Calculated properties

Task: estimate the DFT-HSE06 result for PtNi3SiGe in P-6m2, no. 187.
Answer: electronic DOS in a window of about ±0.2 eV centered on the Fermi energy 0.354 states/eV per atom

Task: estimate the DFT-HSE06 result for ZnPb3S3Se in Pmmm, no. 47.
Answer: electronic DOS in a window of about ±0.2 eV centered on the Fermi energy 0.012 states/eV per atom